Calculated properties

Calculations on CNH* → NH* + C* on W(110) with harmonic transition-state theory on RPBE//rev-vdW-DF2 yield a log10 of the forward rate constant in s⁻¹ (200 °C) of 3.5, a log10 of the forward rate constant in s⁻¹ (300 °C) of 5.2, a log10 of the forward rate constant in s⁻¹ (400 °C) of 6.4 and a log10 of the backward rate constant in s⁻¹ (300 °C, per site at unit coverages) of -4.9.

Calculations on CHNH adsorbed on Si-terminated NbSi2(10-12) with RPBE//rev-vdW-DF2 (remark: the same calculation in rev-vdW-DF2 missed its lab check) yield a formation energy (against CH4(g), NH3(g) and H2(g)) of 1.68 eV.

Calculations on the gas-phase reaction BH2(OEt) → BH2(OH) + C2H4 with transition-state theory on ωB97M(2)//PBE0-D3(BJ) (remark: not checked against measurements) yield a log10 of the high-pressure rate constant in s⁻¹ (200 °C) of -16.3, a log10 of the high-pressure rate constant in s⁻¹ (300 °C) of -11.0 and a log10 of the high-pressure rate constant in s⁻¹ (400 °C) of -7.3.

Calculations on a 5-atom Cu cluster on Si(100)-(2×1), with one OH and one H on each dimer, and every OH on the same side of the row (unreacted with the surface) with rev-vdW-DF2 (remark: the same calculation in r2SCAN+rVV10 missed its lab check; an atom lies within the surface; rests on an intact structure that is metastable against reacting with the surface; the flat form isn't level) yield an energy of the heaped or upright form less the flat-lying form of -0.30 eV.

Calculations on wurtzite AlN with Ca on 8.33% of the cation sites and Hf on 8.33% of the cation sites ((0001) film at +3% biaxial strain, one quasi-random Al40Ca4Hf4N48 cell) with GGA-PBEsol (remark: the same calculation in r2SCAN+rVV10 missed its lab check) yield an optical permittivity perpendicular to c of 5.09 and an optical permittivity along c of 5.38.

With PBEsol ΔSCF on HSE06 geometries, we obtain for a C atom (bonded to 2 O at 1.37 to 1.39 Å and 2 Si at 1.90 to 1.92 Å; bonded to the added O; 0.5 Å into the 4H-SiC from the interface at the C face (000-1) of 4H-SiC) at interstitial O (charge 0; 0.5 Å into the 4H-SiC from the interface at the C face (000-1) of 4H-SiC) in a stack of 4H-SiC with a nitrided SiO$_{2}$ dielectric on its polar faces (remark: atoms' shifts narrowly missed their lab check; one small model of the interface; a lower structure may be missing) a core-level C 1s binding-energy shift (relative to the same atom without the defect) of 1.46 eV, an initial-state part of the C 1s shift (relative to the same atom without the defect) of 1.04 eV and a final-state (screening) part of the C 1s shift (relative to the same atom without the defect) of 0.42 eV.

With PBE0-D3(BJ)//ωB97X-D3(BJ), we obtain for the gas-phase dissociative electron attachment e⁻ + PbMe → Pb + CH3⁻ (remark: not checked against measurements; an atom's spin-orbit lowering may be too small) a thermochemical threshold energy at 0 K of 1.66 eV.

Calculations on an O vacancy in amorphous In-Ga-Zn oxide (In:Ga:Zn = 3:2:1) (174-atom sample no. 3, Fermi level at the conduction band minimum, against ½O2) with HSE06 (relaxed in HSE06) (remark: a learned potential made the glass; not checked against measurements; corrected for the glass's own relaxation) yield a lowest formation energy plus long-range migration barrier (charge +2) of 3.13 eV.

Calculations on one He atom in organosilicate glass (SiCOH) with two methyl groups to three Si (modelled as Si27C18O45H54) (at one cell's lowest site, centred 3 Å from the nearest atom of the undisturbed glass, closest contact He to H 3.01 Å) with r2SCAN on r2SCAN+rVV10 geometries (remark: not checked against measurements; the glass is a bond-switching model) yield a solution energy (from the free gas, negative if bound) of -0.01 eV.

With PBEsol ΔSCF on r2SCAN+rVV10 geometries, we obtain for an O atom (in C4H10AlO; bonded to C and Al, and to Mo of the surface) of reacted AlMe2(OiPr) (split into C4H10AlO (on Mo and O) and CH3 (on Mo)) on Mo(110) surface with a 1/2 ML (2×1) oxygen overlayer in threefold sites (adsorbate coverage of 0.89 per nm²) (remark: not checked against measurements; other products may be lower) a core-level O 1s binding-energy shift (relative to O bonded to C and Al in gaseous AlMe2(OiPr), after adding the adsorbate-free surface's work function) of 0.04 eV.

With r2SCAN+rVV10, we obtain for Au$_{Sn}$ in alpha-SnO a Bader charge of the Au atom (defect charge -1) of -0.26 e and a Bader charge of the Au atom (defect charge -2) of -0.42 e.

Calculations on the reaction Sc(Me-amd)* + H* → Sc* + HMe-amd* on Sc/Si-terminated ScSi(010) (axes c < a < b) (HMe-amd: N,N'-dimethylacetamidine, Me-amd: N,N'-dimethylacetamidinate) with r2SCAN+rVV10//rev-vdW-DF2 (remark: the same calculation in rev-vdW-DF2 missed its lab check; the program warned about an electronic state) yield an activation barrier from the separately adsorbed reactants of 2.88 eV.

Calculations on the reaction CNH2* → CNH* + H* on Si-terminated hexagonal MoSi2(10-11) with r2SCAN+rVV10//rev-vdW-DF2 (remark: the same calculation in rev-vdW-DF2 missed its lab check; the barrier may be too low, as DFT didn't follow the whole path) yield an activation barrier from the adsorbed reactant of 1.13 eV.

With rev-vdW-DF2, we obtain for CH adsorbed on Si-terminated ZrSi2(021) (axes c < a < b) a net Bader charge on the adsorbate of -1.77 e, a work function change on adsorption (one adsorbate per 0.92 nm²) of -0.30 eV and a highest harmonic wavenumber of the adsorbate of 2968 cm-1.

With harmonic transition-state theory on RPBE//rev-vdW-DF2, we obtain for the reaction SiHN(C(CH3)(NCH3))(CH3)* → Me-amd* + SiH* on Co/Si-terminated CoSi(100) (Me-amd: N,N'-dimethylacetamidinate) a log10 of the forward rate constant in s⁻¹ (200 °C) of 12.6, a log10 of the forward rate constant in s⁻¹ (300 °C) of 12.6, a log10 of the forward rate constant in s⁻¹ (400 °C) of 12.7 and a log10 of the backward rate constant in s⁻¹ (300 °C, per site at unit coverages) of 7.8.

Calculations on an O atom (bonded to 2 Ga and 1 Zn; 3.38 Å from the defect) at an O vacancy (charge +2; the missing O was bonded to 1 Ga and 3 Zn; nearest metals Zn at 2.3 Å, Zn at 2.4 Å, Ga at 2.7 Å, Zn at 2.7 Å and Zn at 3.2 Å) in amorphous Ga-Zn oxide (Ga:Zn = 1:5) with r²SCAN (remark: not checked against measurements; a learned potential made the glass; without the cell's charged background, about 0.2 eV higher per unit of positive charge; with the core hole its sign may differ) yield an initial-state O 1s binding-energy shift (relative to its element's mean in the defect-free film) of 0.47 eV and an initial-state O 1s binding-energy shift (relative to the same atom without the defect) of 0.28 eV.

Calculations on Si$_{Mo}$ in Mo$_{5}$Si$_{3}$ (I4/mcm, No. 140) (crystallographic Mo site with multiplicity 4 and Wyckoff letter b) with RPBE + defect scattering theory (remark: not checked against measurements) yield a residual resistivity in the dilute limit (averaged over directions) of 25.5 μΩ cm per at.%.

With r2SCAN+rVV10, we obtain for wurtzite GaN with B on 8.33% of the cation sites ((0001) film at 0% biaxial strain, one quasi-random Ga44B4N48 cell, uniform polarization reversal through the layered hexagonal structure) (remark: this method missed its lab check; real films switch at far lower fields) an intrinsic coercive field from the path's steepest slope (forward) of 39.4 MV/cm and an intrinsic coercive field from the path's steepest slope (backward) of 40.1 MV/cm.

With r²SCAN, we obtain for oxygen vacancy in amorphous In–Ga–O (In:Ga = 2:1) (180-atom cell, configuration 4) (remark: a learned potential made the glass; not checked against measurements; the RPA puts such levels lower in energy) a transition level below conduction band (+2/0, between each charge's most stable site) of -0.79 eV.

Calculations on an Mo atom dissolved interstitially in amorphous La$_{2}$O$_{3}$ (charge q = +6, E$_{F}$ − E$_{VBM}$ = E$_{g}$/2, mean of the per-cell minimum-energy sites) with PBEsol on r2SCAN geometries (remark: not checked against measurements; a learned potential made the glass; the glass settled further in some cells; this method may prefer other sites) yield a solution energy (against bulk Mo) of 0.40 eV and a solution energy (against a free Mo atom) of -6.72 eV.

With r²SCAN, we obtain for an In atom (bonded to 6 O; to 7 O without the defect; 3.65 Å from the defect) at interstitial H (charge -1; as a hydroxyl; nearest metals Zn at 2.3 Å, Ga at 2.4 Å, Zn at 2.6 Å, Ga at 2.7 Å and Zn at 2.7 Å) in InGaZnO$_{4}$ in the amorphous state (remark: such values missed their lab check, which had only other elements; a learned potential made the glass; the structure isn't a minimum in HSE06; it may ionize in a larger cell; metals trap two of the electrons, and in HSE06 such forms are almost never as stable as charge +1; includes a lasting rearrangement of the glass) a quadrupole coupling C_Q of ¹¹⁵In of 251 MHz and a field-gradient asymmetry η of 0.47.

With r²SCAN, we obtain for S$_{O}$ in m-ZrO$_{2}$ (O site type: 3 × Zr at mean 2.09 Å, spin polarization 1 μB at q = +1 and 0 μB at q = 0) (remark: it has rearranged away from the named sites; one charge is never the lowest (negative U); the host also self-traps holes; such barriers missed their lab check, and real ones can be far lower) a Marcus capture barrier (hole capture at charge 0) of 0.00 eV.

With PBE0-D3(BJ)//ωB97X-D3(BJ), we obtain for the gas-phase ligand exchange MoO2Br2 + Al(N(CH3)2)3 → MoO2(N(CH3)2)Br + Al(N(CH3)2)2Br (remark: not checked against measurements) a reaction enthalpy at 298 K of -71.4 kJ/mol.

Calculations on gaseous ScBr3 (name: scandium tribromide) with ωB97M-V//ωB97X-D3(BJ) (remark: not checked against measurements) yield a vertical ionization energy of 10.73 eV, an adiabatic ionization energy of 10.13 eV, a vertical electron affinity of 1.85 eV, an adiabatic electron affinity of 2.14 eV and an anion vertical detachment energy of 2.39 eV.

Calculations on P bound to the Si vacancy in TiSi$_{2}$ (Fddd, No. 70) (phosphorus with 5 Ti and 9 Si in its coordination shell) with r²SCAN (remark: not checked against measurements; a lower, broken-up form of the interstitial isn't counted) yield a binding energy of interstitial P to the vacancy (positive if they attract, without zero-point energy) of 5.15 eV and a binding energy of interstitial P to the vacancy (positive if they attract, with zero-point energy) of 5.16 eV.

With scalar-relativistic Hartree-Fock, we obtain for the F + La system (two neutral atoms in free space) (lowest-energy state found, with respect to the isolated atoms) (remark: not checked against measurements) an interaction energy (0.6 Å apart) of 558.2 eV, an interaction energy (0.7 Å apart) of 343.1 eV, an interaction energy (0.8 Å apart) of 206.5 eV, an interaction energy (0.9 Å apart) of 121.7 eV, an interaction energy (1 Å apart) of 71.16 eV and an interaction energy (1.1 Å apart) of 41.41 eV.

Calculations on the gas-phase reaction Bi(OEt)3 + H2O → Bi(OH)(OEt)2 + EtOH with PBE0-D3(BJ) yield a magnitude of the transition state's imaginary frequency of 690 cm-1, a O-H distance in the transition state (breaking bond) of 1.290 Å, a Bi-O distance in the transition state (breaking bond) of 2.290 Å, a O-H distance in the transition state (forming bond) of 1.136 Å and a Bi-O distance in the transition state (forming bond) of 2.298 Å.

Calculations on HCHO(ads) → HCO(ads) + H(ads) on Ir(111) at a F precoverage of 13.6 nm⁻² (supercell area of 1.03 nm²) with optB88-vdW//rev-vdW-DF2 (remark: the same calculation in rev-vdW-DF2 missed its lab check on clean surfaces' barriers; the clean surface's value is doubtful) yield an energy of the transition state less that on the clean surface, both relative to the gas of -0.25 eV.

With HSE, we obtain for a-In-Ga-Zn-O (In:Ga:Zn = 5:1:6) containing an O_i defect (at a site where it rests at charge 0 as a peroxide ion, with O bonded to In at 2.17 Å, Zn at 2.21 Å, In at 2.55 Å, and O bonded to In at 2.13 Å, In at 2.38 Å, In at 2.41 Å, Fermi level at the conduction band minimum, against ½O2) (remark: a learned potential made the glass; not checked against measurements, and a related check on crystals missed; one site in one model) a formation energy (charge 0) of 0.53 eV and a formation energy (charge -2) of -0.48 eV.

With ωB97M-V/C-PCM//B3LYP-D4 with no outer waters, we obtain for the aqueous-phase ligand exchange [Cu(NO$_{3}$)(H$_{2}$O)$_{3}$] + NO$_{3}$⁻ ⇌ [Cu(NO$_{3}$)$_{2}$(H$_{2}$O)$_{2}$]⁻ + H$_{2}$O (ligand, in any protonation state: nitrate) (remark: the same calculation in ωB97M-V/SMD missed its lab check) a log10 of the binding constant at 25 °C of 0.9.

Calculations on (ethylcyclopentadienyl)(pyrrolyl)ruthenium adsorbed on AlN(0001) with every outermost Al atom capped, 75% by NH$_{2}$ and 25% by NH$_{3}$ (lateral cell area 1.00 nm², under 10 Pa of gas) with transition-state theory on HSE06-D3(BJ)//r2SCAN+rVV10 (remark: not checked against measurements; the polar slab has an unscreened field) yield a log10 of the equilibrium fractional coverage by the intact molecule, ignoring reactions (250 °C) of -6.5.

Calculations on hcp Ru asymmetric 70° GB (10 $\bar{6}$ $\bar{4}$ 1)/(8 $\bar{6}$ $\bar{2}$ $\bar{9}$) with interstitial H (MLIP stability rank 3/112 (rank 1 most stable), solute coverage 0.99 atoms/nm²) with PBEsol + Landauer transport (remark: the same calculation in r2SCAN missed its lab check on pure metals' clean boundaries) yield a specific resistance added to the clean boundary's of -0.012 fΩ m², a specific resistance of 0.751 fΩ m², a mean electron reflection probability (incident from the (10 -6 -4 1) grain) of 51.1 %, a mean electron reflection probability (incident from the (8 -6 -2 -9) grain) of 57.1 % and a Landauer conductance per area of 0.7208 ×10¹⁵ S/m².